DFT results

w-AlN, Mg_Al-Zn_Al complex, charge -1, spin 1/2, about Cs symmetry, nucleus: Al with 4 N at 1.86 to 1.90 Å, 1.86 Å from the atom with the most spin, mean of 2 alike by DD-PBE0 on HSE06 geometries (remark: the isotropic part lacks core polarization) => isotropic ²⁷Al HFCC -24.3 MHz, ²⁷Al anisotropic hyperfine constant b (A∥ = a + 2b) 0.70 MHz